We ran DFT-r2SCAN on a strontium-on-yttrium substitution in YPtPdIn (P6$_3$mc, No. 186) (1 out of 8) and found that its ΔE$_{sub}$ is 1.3 eV.
When N substituting for O in ScO (P63/mmc) (1 in 18) is calculated with DFT-PBEsol, the average DOS within approximately ±0.4 eV of the Fermi level is 0.305 states/eV per atom.
When Co$_2$Ni$_4$Al$_9$ (R3, No. 146) is calculated with PET-OMat-S (machine-learned potential), the bulk elastic modulus is 133 GPa.
We ran GAM on a (010)-cut slab of SrYAuSe$_3$ (approximately 8 Å thick, indexed in the unit cell of the ordered structure) and found that its ionization energy is 5.4 eV.
We ran DFT-HSE06 on a (100)-cut slab of Hf$_2$IrSi$_2$ (approximately 8 Å thick, indexed in the unit cell of the ordered structure) and found that its average DOS within approximately ±0.2 eV of the Fermi level is 0.544 states/eV per atom.
When a (11-20)-oriented surface of W$_2$C (P-31m, No. 162) (d$_{slab}$ = 10.4 Å) is calculated with DFT-PBEsol, the average DOS within approximately ±0.2 eV of the Fermi level is 0.620 states/eV per atom.
We ran DFT-PBEsol on ordered BaSn$_{0.75}$Ge$_{2.25}$ (Cm, No. 8) and found that its average DOS within approximately ±0.4 eV of the Fermi level is 0.428 states/eV per atom, its shear modulus (VRH average) is 30.22 GPa, its Hill-averaged Young's modulus is 74.74 GPa, its highest zone-center phonon frequency of the computed cell is 208.5 cm-1, its alloy formation enthalpy from the I4/mmm parent compounds BaGe$_3$ and BaSn$_3$ is 8.088 meV/atom and its Poisson's ratio (Voigt–Reuss–Hill average) is 0.236.
When a neutral strontium-on-platinum antisite in Sr$_6$IrPt (P-31c, No. 163) (32-atom simulation cell) is calculated with MS2, the average DOS within approximately ±0.4 eV of the Fermi level is 0.680 states/eV per atom.